crystal  system  method  remark  result
amorphous indium gallium zinc oxide (In:Ga:Zn = 2:1:2 in atomic ratio) with interstitial chlorine  average over sites  DD-PBE0  a learned potential made the glass; not checked against measurements; a lower hop is often missed; one hop doesn't show how mobile it is  minimum Cl jump barrier, charge state -1 1.34 eV
CH3 adsorbed on Si-terminated tetragonal WSi2(112) precovered with 18.5 W per nm²  1.24 nm² cell  rev-vdW-DF2  this method missed its lab check on clean surfaces; the layer is metastable  binding energy to the surface (negative if bound) -3.15 eV; change in adsorption energy relative to the clean surface (positive = weaker binding) -0.25 eV